First-principles data

rev-vdW-DF2 run on reaction ScCp3* → Sc(cyclo[CCHCHCHCH])Cp2* + H* on Al/Sc-terminated Al3Sc(111) precovered with 15.3 Al per nm², cell cross-section 2.03 nm^2 (remark: the barrier may be too high, as the path starts above the reactants' lowest state; the surface itself rearranges; a lower path, on which other bonds change too, may exist; the barrier may be too low, as DFT didn't follow the whole path) finished: C-H distance in the transition state (breaking bond) = 1.64 Å, magnitude of the transition state's imaginary frequency (rigid slab) = 894 cm-1, net Bader charge on the adsorbate in the transition state = -1.20 e, zero-point correction to the forward barrier = -0.21 eV
rev-vdW-DF2 run on the reaction CH3N(CH3)CHCH* → CH3N(CH2)CHCH* + H* on Co/Si-terminated CoSi2(110) finished: C-H distance in the transition state (breaking bond) = 1.57 Å, magnitude of the transition state's imaginary frequency (rigid slab) = 974 cm-1, net Bader charge on the adsorbate in the transition state = -0.73 e, zero-point correction to the forward barrier = -0.15 eV